ScAlO3(001)/CaGeN2(100) interface by r2SCAN+rVV10 → work of separation 3.05 J/m², shortest distance across 1.90 Å, interface dipole 1.01 eV